When In2Ba6ON in Fm-3m is calculated with r²SCAN (remark: doubtful: the cell and its end members may not have kept one structure), the ΔH_mix relative to Ba3InO (Pm-3m) and Ba3InN (Pm-3m) is -23.96 meV/atom.